Simulation summary

- trigonal RhAl15Ge16O48 [#149]: r2SCAN theoretical density 4.31 g/cm3, formation energy with respect to competing phases 61 meV atom⁻¹, cohesive energy (E_coh) 5.60 eV atom⁻¹
- orthorhombic Ni3Sc2Ge4 [#64]: r2SCAN theoretical density 7.00 g/cm3, formation energy with respect to competing phases 40 meV atom⁻¹, cohesive energy (E_coh) 4.77 eV atom⁻¹, N(EF) 0.52 per eV per atom